Simulation summary

| Compound | Symmetry | Functional | Remark | Result |
|---|---|---|---|---|
| cubic AuLu2Zn | Fm-3m | r2SCAN | - | atomic volume 21.1 A^3/atom |
| Ag2CdSiSeS3 | Cm | HSE06 | - | atomic volume 23.3 A^3/atom |
| Fe2TiGa | Fm-3m | r2SCAN | - | density ρ 7.19 g/cc; energy above the convex hull of competing phases 103 meV per atom; cohesive energy 4.40 eV atom⁻¹; DOS at the Fermi level 1.41 per eV per atom |
| AuAsSe | Pnma | r2SCAN+rVV10 | with most of the surface rearranged | Wulff shape elongation 1.07; flatness of the equilibrium crystal shape 1; area fraction of the dominant facet family in the Wulff shape 35 %; area-averaged γ of the equilibrium crystal shape (ECS) 0.319 J m-2; formation energy E_f of 5 nm NPs 0.119 eV atom⁻¹; equilibrium morphology sphericity 0.94 |